According to rev-vdW-DF2, a freestanding sheet of orthorhombic GeSe (layer count 1) has a cleavage energy of 0.48 J/m^2. According to PW91, Ga2 N1 P1 (space group #156) has an average DOS within approximately ±0.4 eV of the Fermi level of 0.066 states/eV per atom. At the DFT (PBEsol) level, neutral Na on the As site in As1 Fe1 Na1 (space group #129) (24-atom simulation cell) (remark: doubtful) shows an average outward relaxation of the first-neighbor shell around the defect of -0.093 Å and a maximum change in position of a host atom of 0.287 Å. In experiments on Sb2 Se3 (Pnma), the smallest direct gap is 1.17 eV (orthorhombic, 298 K). According to PBE0@PBE, Sb2 Se3 (space group #62) has a computed minimum vertical band gap of 1.873 eV.